First-principles data

* AlN, tin dopant on an aluminum site, in the q = -1 charge state: PBEsol (partly with r²SCAN force constants) + T-matrix (remark: not checked against measurements; the defect's scattering is probably a little low; a weak resonance can come from the cell's size) phonon-scattering resonance frequency f_res 2.3 THz
* zinc-blende GeSi, vanadium dopant on a silicon site, ordered approximant, q = -1 defect with 2 unpaired e⁻: PBEsol (partly with r²SCAN force constants) + T-matrix (remark: not checked against measurements; leaves out scattering by the defect's spin or reorientation; from a small supercell, whose images affect the defect strongly; the real, disordered material conducts heat much less well) phonon-scattering resonance frequency f_res 2.0 THz
* 4H-SiC, fluorine dopant on a carbon site, 4H polytype, hexagonal (h) C site, neutral, 1 unpaired electron, F relaxed off the site: HSE06 (partly with r²SCAN force constants) + T-matrix (remark: not checked against measurements; leaves out scattering by the defect's spin or reorientation; from a small supercell, whose images affect the defect strongly; rough, as a distortion around the defect is nearly unstable) phonon-scattering resonance frequency f_res 3.8 THz
* cubic diamond (C), substitutional rhodium, in the q = +1 charge state: HSE06 (partly with r²SCAN force constants) + T-matrix (remark: not checked against measurements; from a small supercell, whose images affect the defect strongly) phonon-scattering resonance frequency f_res 6.1 THz
* Ge, substitutional palladium, neutral charge state: PBEsol (partly with r²SCAN force constants) + T-matrix (remark: not checked against measurements; the change in the bonds probably reaches beyond the atoms calculated; rough, as its electronic state depends on the k-points; the host's gap nearly or wholly closes in this functional; rough, as an atom is too loosely held to be harmonic; the force constants are rough) phonon-scattering resonance frequency f_res 0.57 THz
* Si, substitutional chromium, neutral charge state, spin magnetic moment 2 μ_B: r²SCAN + T-matrix (remark: not checked against measurements; leaves out scattering by the defect's spin or reorientation) phonon-scattering resonance frequency f_res 3.0 THz
* zinc-blende InAs in F-43m, interstitial F, charge -1: HSE06 (partly with r²SCAN force constants) + T-matrix (remark: not checked against measurements; the defect's scattering is probably a little low; a weak resonance can come from the cell's size) phonon-scattering resonance frequency f_res 2.6 THz
* zinc-blende AlP in F-43m, Y on Al's site, neutral: r²SCAN + T-matrix (remark: not checked against measurements) phonon-scattering resonance frequency f_res 2.1 THz